DFT results

| Formula | Space group | Functional | E_f [eV/atom] | expt. |
|---|---|---|---|---|
| TaW₇ | Im3̄m, #229 | r2SCAN+rVV10 | -0.1 | - |
| Ti₂VMo₂ | I4/mmm, #139 | DFT (r2SCAN) | 0.0 | - |
| monoclinic Mo₉O₂₆ | P2/c, #13 | r2SCAN+U | -1.9 | Mo9O26 (phase not stated): formation enthalpy -6585.8 kJ/mol (298 K) |
| VNi₅Cu₂ | I4/mmm, #139 | DFT (r2SCAN) | -0.1 | - |
| NaLuO₂ | R3̄m, #166 | DFT (r2SCAN) | -3.1 | - |
| GdCoSn₂ | Cmcm, #63 | DFT (r2SCAN) | -0.4 | - |
| Sc8HfN6 | R-3 | r2SCAN+rVV10 | -1.8 | - |
| CaMo₅O₈ | P2₁/c, #14 | DFT (r2SCAN) | -2.1 | - |